thermal ALD of Ir on Ir(111) using Ir(EtCp)(CHD) and O3, doses: 10 Pa for 2 s then 100 Pa for 10 s, with 5 s purges, chd: 1,3-cyclohexadiene; a mean-field microkinetic model on rev-vdW-DF2 (worse than guessing on published processes) (remark: this model missed its lab check; the model has no sink for the precursor's carbon, so any that stays limits growth; saturation is unsure, as dense layers rebuild the surface; rests on which adsorbates are assumed to crowd each other; the precursor may go on decomposing, so the real window may end far lower; the film may be impure); lower limit of the ALD temperature window (scanned from 50 to 400 °C): 300 °C
thermal ALD of Ru on Ru(10-11) from Ru(tmm)(CO)3, then N2H4, doses: 10 Pa for 2 s then 100 Pa for 10 s, with 5 s purges, tmm: trimethylenemethane; a mean-field microkinetic model on optB88-vdW//rev-vdW-DF2 (worse than guessing on published processes) (remark: this model missed its lab check; the model has no sink for the precursor's carbon, so any that stays limits growth); lower limit of the ALD temperature window (scanned from 50 to 400 °C): 350 °C